Relaxed structures from a DFT study of SiMeCl3 adsorbed on bare monoclinic HfO2(-111)

They can include metastable forms and reference structures, such as a clean host or a free molecule. Learned potentials proposed many of the starting structures, and made any amorphous part.

A slab (CCl3H3Hf36O72Si), relaxed in r2SCAN+rVV10 with the first 36 atoms held:
116
Lattice="11.8704 0 0 -4.9449 11.0328 0 0 0 30" pbc="T T F"
O 7.925 3.174 5
O 2.319 6.852 5
O -3.286 10.529 5
O 10.59 0.415 5.448
O 4.985 4.093 5.448
O -0.62 7.771 5.448
O 4.385 0.5 5.553
O -1.22 4.177 5.553
O 5.045 7.855 5.553
O 8.164 0.628 5.949
Hf 9.442 2.306 5.904
O 2.559 4.306 5.949
Hf 3.837 5.984 5.904
O -3.046 7.983 5.949
Hf -1.768 9.662 5.904
O 1.771 1.988 6.135
O 8.036 5.665 6.135
O 2.431 9.343 6.135
Hf 3.791 2.556 6.16
Hf -1.815 6.234 6.16
Hf 4.451 9.911 6.16
Hf 6.25 0.095 6.445
Hf 0.579 0.316 6.425
Hf 0.645 3.773 6.445
Hf 6.844 3.994 6.425
Hf 6.91 7.45 6.445
Hf 1.239 7.671 6.425
O 5.826 2.099 6.943
O 0.221 5.776 6.943
O 6.486 9.454 6.943
O -0.571 2.208 7.154
O 5.695 5.886 7.154
O 0.089 9.564 7.154
O 8.513 3.061 7.492
O 2.908 6.738 7.492
O -2.697 10.416 7.492
O 3.742 2.906 8.131
O -1.871 6.586 8.132
O 4.399 10.255 8.12
O 6.634 0.189 8.493
O 1.039 3.862 8.498
O 7.3 7.526 8.501
O 0.225 0.267 8.738
O 6.5 3.955 8.73
O 0.882 7.621 8.732
Hf 5.481 2.025 9.032
Hf -0.123 5.706 9.025
Hf 6.167 9.378 9.039
O 4.206 0.437 9.186
O -1.391 4.106 9.159
O 4.879 7.778 9.192
Hf -0.273 2.244 9.282
Hf 5.966 5.928 9.287
Hf 0.373 9.614 9.282
Hf 8.552 3.526 9.467
Hf 2.928 7.223 9.485
Hf -2.684 10.883 9.521
O 9.658 1.672 9.601
O 4.037 5.354 9.58
O -1.551 9.03 9.585
Hf 8.369 0.075 9.722
Hf 2.769 3.755 9.745
Hf -2.839 7.478 9.757
O 1.779 1.838 10.046
O 8.04 5.515 10.048
O 2.411 9.196 10.035
O 7.23 1.937 10.265
O 1.621 5.607 10.281
O -3.98 9.273 10.273
O 4.534 2.898 10.643
O -1.108 6.537 10.636
O 5.114 10.18 10.608
O -0.205 2.826 11.263
O 6.027 6.387 11.335
O 0.425 10.172 11.278
O 8.854 3.603 11.591
O 3.281 7.249 11.6
O -2.363 10.92 11.645
O 8.043 0.034 11.813
O 2.449 3.691 11.838
O -3.202 7.363 11.856
Hf 7.801 5.402 12.185
O 0.141 0.156 12.274
Hf 1.435 1.762 12.339
Hf 7.617 2.018 12.316
Hf 2.025 5.676 12.327
Hf 2.042 9.188 12.331
O 0.925 7.47 12.539
Hf -3.57 9.391 12.463
Hf 4.5 3.246 12.613
O 6.528 3.845 12.603
Hf -1.096 6.902 12.59
Hf 5.134 10.608 12.557
Hf 4.977 7.234 12.826
O 6.341 8.822 12.835
O 5.737 1.51 12.869
Hf -1.142 3.469 12.875
O 0.149 5.159 12.927
Hf -0.551 10.841 12.906
O -1.529 8.861 13.013
O 9.49 1.63 13.19
O 3.917 5.321 13.213
O 3.316 1.727 13.282
O -2.331 5.347 13.323
O 3.91 9.059 13.263
O 0.329 2.54 13.767
O 1.003 9.973 13.779
O 6.71 6.255 13.851
Cl -3.282 10.358 14.757
Si 6.525 6.076 15.435
Cl 4.829 7.264 15.746
Cl 6.007 4.14 15.899
H 8.802 6.043 16.241
H 8.146 7.694 16.223
C 7.922 6.651 16.464
H 7.7 6.569 17.528

A slab (CCl3H3Hf36O72Si), relaxed in r2SCAN+rVV10 with the first 36 atoms held:
116
Lattice="11.8704 0 0 -4.9449 11.0328 0 0 0 30" pbc="T T F"
O 7.925 3.174 5
O 2.319 6.852 5
O -3.286 10.529 5
O 10.59 0.415 5.448
O 4.985 4.093 5.448
O -0.62 7.771 5.448
O 4.385 0.5 5.553
O -1.22 4.177 5.553
O 5.045 7.855 5.553
O 8.164 0.628 5.949
Hf 9.442 2.306 5.904
O 2.559 4.306 5.949
Hf 3.837 5.984 5.904
O -3.046 7.983 5.949
Hf -1.768 9.662 5.904
O 1.771 1.988 6.135
O 8.036 5.665 6.135
O 2.431 9.343 6.135
Hf 3.791 2.556 6.16
Hf -1.815 6.234 6.16
Hf 4.451 9.911 6.16
Hf 6.25 0.095 6.445
Hf 0.579 0.316 6.425
Hf 0.645 3.773 6.445
Hf 6.844 3.994 6.425
Hf 6.91 7.45 6.445
Hf 1.239 7.671 6.425
O 5.826 2.099 6.943
O 0.221 5.776 6.943
O 6.486 9.454 6.943
O -0.571 2.208 7.154
O 5.695 5.886 7.154
O 0.089 9.564 7.154
O 8.513 3.061 7.492
O 2.908 6.738 7.492
O -2.697 10.416 7.492
O 3.735 2.89 8.127
O -1.873 6.571 8.13
O 4.402 10.264 8.128
O 6.64 0.185 8.499
O 1.033 3.853 8.499
O 7.301 7.54 8.498
O 0.227 0.272 8.737
O 6.49 3.942 8.726
O 0.887 7.625 8.737
Hf 5.485 2.018 9.027
Hf -0.117 5.708 9.02
Hf 6.156 9.382 9.047
O 4.212 0.429 9.193
O -1.388 4.103 9.196
O 4.874 7.786 9.167
Hf -0.296 2.247 9.295
Hf 5.981 5.926 9.266
Hf 0.376 9.61 9.299
Hf 8.534 3.547 9.483
Hf 2.936 7.229 9.5
Hf -2.675 10.86 9.486
O 9.65 1.676 9.605
O 4.042 5.352 9.574
O -1.559 9.023 9.57
Hf 8.378 0.067 9.745
Hf 2.776 3.777 9.723
Hf -2.851 7.45 9.76
O 1.773 1.825 10.05
O 8.02 5.519 10.036
O 2.421 9.198 10.047
O 7.225 1.93 10.275
O 1.617 5.602 10.271
O -3.975 9.286 10.285
O 4.521 2.891 10.627
O -1.096 6.54 10.627
O 5.136 10.193 10.638
O -0.215 2.765 11.331
O 6.002 6.44 11.268
O 0.424 10.12 11.304
O 8.855 3.594 11.601
O 3.243 7.242 11.607
O -2.35 10.953 11.617
O 8.042 0.011 11.848
O 2.426 3.675 11.806
O -3.215 7.373 11.836
Hf 1.519 1.698 12.198
Hf 7.593 2.005 12.312
Hf 7.659 5.509 12.33
Hf 2.023 5.667 12.323
O 0.177 0.168 12.353
Hf 2.068 9.145 12.353
Hf -3.555 9.384 12.431
Hf 4.488 3.257 12.589
O 6.503 3.81 12.573
Hf -1.095 6.881 12.576
O 0.92 7.429 12.625
Hf 5.139 10.595 12.618
Hf -1.305 3.526 12.822
O 5.716 1.49 12.887
O 0.138 5.066 12.914
Hf 5.077 7.196 12.86
O -1.52 8.833 12.935
O 6.379 8.866 12.856
Hf -0.541 10.812 12.951
O 9.497 1.658 13.155
O 3.876 5.277 13.217
O 3.291 1.759 13.27
O -2.339 5.364 13.27
O 3.933 9.033 13.317
O 6.581 6.293 13.767
O 1.011 9.948 13.801
O 0.341 2.404 13.895
Cl -2.865 10.479 14.694
Si -0.11 1.983 15.377
Cl 10.773 0.149 15.488
Cl 10.253 3.421 15.704
H 1.933 1.439 16.582
C 1.114 2.142 16.729
H 1.507 3.16 16.73
H 0.643 1.947 17.693

A slab (CCl3H3Hf36O72Si), relaxed in r2SCAN+rVV10 with the first 36 atoms held:
116
Lattice="11.8704 0 0 -4.9449 11.0328 0 0 0 30" pbc="T T F"
O 7.925 3.174 5
O 2.319 6.852 5
O -3.286 10.529 5
O 10.59 0.415 5.448
O 4.985 4.093 5.448
O -0.62 7.771 5.448
O 4.385 0.5 5.553
O -1.22 4.177 5.553
O 5.045 7.855 5.553
O 8.164 0.628 5.949
Hf 9.442 2.306 5.904
O 2.559 4.306 5.949
Hf 3.837 5.984 5.904
O -3.046 7.983 5.949
Hf -1.768 9.662 5.904
O 1.771 1.988 6.135
O 8.036 5.665 6.135
O 2.431 9.343 6.135
Hf 3.791 2.556 6.16
Hf -1.815 6.234 6.16
Hf 4.451 9.911 6.16
Hf 6.25 0.095 6.445
Hf 0.579 0.316 6.425
Hf 0.645 3.773 6.445
Hf 6.844 3.994 6.425
Hf 6.91 7.45 6.445
Hf 1.239 7.671 6.425
O 5.826 2.099 6.943
O 0.221 5.776 6.943
O 6.486 9.454 6.943
O -0.571 2.208 7.154
O 5.695 5.886 7.154
O 0.089 9.564 7.154
O 8.513 3.061 7.492
O 2.908 6.738 7.492
O -2.697 10.416 7.492
O 3.732 2.891 8.132
O -1.873 6.551 8.128
O 4.396 10.243 8.13
O 6.635 0.177 8.499
O 1.03 3.851 8.504
O 7.293 7.538 8.493
O 0.23 0.271 8.733
O 6.491 3.938 8.731
O 0.886 7.614 8.73
Hf 5.483 2.026 9.031
Hf -0.108 5.7 9.041
Hf 6.141 9.377 9.032
O 4.221 0.428 9.211
O 4.868 7.788 9.204
Hf -0.296 2.241 9.307
O -1.378 4.103 9.252
Hf 5.983 5.92 9.266
Hf 0.376 9.59 9.275
Hf 8.537 3.53 9.495
Hf 2.925 7.202 9.514
O -1.577 9.035 9.547
Hf -2.67 10.883 9.477
O 9.632 1.666 9.557
O 4.047 5.349 9.573
Hf 8.369 0.068 9.741
Hf 2.769 3.778 9.748
Hf -2.84 7.439 9.732
O 8.035 5.507 10.036
O 2.422 9.182 10.041
O 1.771 1.837 10.055
O 7.223 1.919 10.278
O 1.618 5.589 10.292
O -3.99 9.286 10.271
O 4.516 2.887 10.638
O -1.078 6.62 10.613
O 5.187 10.257 10.64
O 6.033 6.443 11.252
O 0.379 10.013 11.296
O -0.284 2.585 11.355
O 8.849 3.552 11.628
O 3.172 7.23 11.646
O -2.398 10.94 11.604
O 2.419 3.657 11.835
O -3.174 7.374 11.81
O 3.064 11.005 11.819
Hf 1.476 1.718 12.244
Hf 7.607 1.972 12.326
Hf 7.655 5.474 12.329
Hf -3.603 9.361 12.331
Hf 1.998 5.636 12.422
Hf 2.067 9.101 12.356
Hf 4.482 3.22 12.605
O 6.506 3.775 12.601
O 0.002 5.086 12.625
Hf -1.144 6.894 12.585
Hf 5.127 10.575 12.611
O 0.243 0.127 12.713
O 0.875 7.416 12.73
O 5.705 1.456 12.836
Hf 5.077 7.151 12.844
O 6.366 8.837 12.816
Hf -1.292 3.513 12.882
Hf -0.517 10.802 12.891
O 4.019 5.26 13.061
O 9.48 1.547 13.181
O -1.743 8.974 13.217
O 3.27 1.665 13.313
O -2.367 5.394 13.275
O 3.936 9.032 13.31
O 0.454 2.67 13.832
O 6.599 6.294 13.754
O 0.998 9.945 13.781
Cl 1.962 4.715 14.996
H 1.266 0.562 15.158
Si 0.655 2.961 15.503
Cl -1.495 3.502 15.512
C 1.32 1.282 15.975
H 2.359 1.394 16.294
H 0.77 0.906 16.838
Cl 0.751 3.682 17.549

A slab (CCl3H3Hf36O72Si), relaxed in r2SCAN+rVV10 with the first 36 atoms held:
116
Lattice="11.8704 0 0 -4.9449 11.0328 0 0 0 30" pbc="T T F"
O 7.925 3.174 5
O 2.319 6.852 5
O -3.286 10.529 5
O 10.59 0.415 5.448
O 4.985 4.093 5.448
O -0.62 7.771 5.448
O 4.385 0.5 5.553
O -1.22 4.177 5.553
O 5.045 7.855 5.553
O 8.164 0.628 5.949
Hf 9.442 2.306 5.904
O 2.559 4.306 5.949
Hf 3.837 5.984 5.904
O -3.046 7.983 5.949
Hf -1.768 9.662 5.904
O 1.771 1.988 6.135
O 8.036 5.665 6.135
O 2.431 9.343 6.135
Hf 3.791 2.556 6.16
Hf -1.815 6.234 6.16
Hf 4.451 9.911 6.16
Hf 6.25 0.095 6.445
Hf 0.579 0.316 6.425
Hf 0.645 3.773 6.445
Hf 6.844 3.994 6.425
Hf 6.91 7.45 6.445
Hf 1.239 7.671 6.425
O 5.826 2.099 6.943
O 0.221 5.776 6.943
O 6.486 9.454 6.943
O -0.571 2.208 7.154
O 5.695 5.886 7.154
O 0.089 9.564 7.154
O 8.513 3.061 7.492
O 2.908 6.738 7.492
O -2.697 10.416 7.492
O 3.732 2.893 8.13
O -1.863 6.587 8.128
O 4.395 10.245 8.127
O 6.638 0.175 8.499
O 1.036 3.862 8.498
O 7.3 7.54 8.499
O 0.225 0.264 8.726
O 6.492 3.947 8.737
O 0.887 7.627 8.737
Hf 5.488 2.03 9.02
Hf -0.11 5.705 9.047
Hf 6.145 9.373 9.027
O 4.217 0.425 9.196
O -1.391 4.109 9.168
O 4.872 7.784 9.192
Hf -0.284 2.249 9.266
Hf 5.981 5.932 9.299
Hf 0.365 9.602 9.296
Hf 8.541 3.551 9.5
Hf 2.93 7.182 9.486
Hf -2.676 10.902 9.484
O 9.647 1.674 9.574
O 4.046 5.345 9.57
O -1.561 9.031 9.605
Hf 8.381 0.099 9.723
Hf -2.832 7.422 9.745
Hf 2.754 3.773 9.76
O 1.754 1.841 10.036
O 8.026 5.52 10.046
O 2.432 9.181 10.05
O 7.222 1.924 10.271
O 1.63 5.609 10.284
O -3.985 9.285 10.275
O 4.509 2.862 10.627
O -1.129 6.515 10.638
O 5.181 10.246 10.627
O -0.264 2.762 11.268
O 6.028 6.442 11.304
O 0.445 10.119 11.331
O 8.847 3.564 11.607
O 3.255 7.276 11.617
O -2.355 10.949 11.602
O 2.389 3.695 11.836
O -3.168 7.366 11.847
O 3.086 11.03 11.806
Hf 2.179 9.053 12.199
Hf 1.393 1.831 12.33
Hf 7.628 1.989 12.324
Hf -3.617 9.36 12.312
Hf 7.672 5.467 12.354
Hf 2.05 5.707 12.431
O 0.837 7.523 12.354
O 0.237 0.132 12.572
Hf 4.51 3.203 12.576
O 6.525 3.752 12.626
Hf -1.127 6.916 12.617
Hf 5.148 10.612 12.589
Hf -0.645 10.882 12.823
O 5.743 1.388 12.914
Hf -1.189 3.518 12.86
O 0.113 5.188 12.855
O 4.085 5.155 12.934
O 6.376 8.845 12.887
Hf 5.064 7.134 12.952
O 9.481 1.6 13.217
O -1.714 9.013 13.154
O 3.266 1.687 13.27
O -2.333 5.355 13.316
O 3.951 9.115 13.27
O 0.315 2.615 13.766
O 6.615 6.27 13.801
O 1.001 9.759 13.896
Cl 2.744 6.803 14.693
Si 0.548 9.335 15.376
Cl -0.436 7.5 15.482
Cl -0.962 10.772 15.703
H 2.592 8.796 16.579
C 1.769 9.493 16.73
H 2.156 10.514 16.738
H 1.299 9.289 17.693
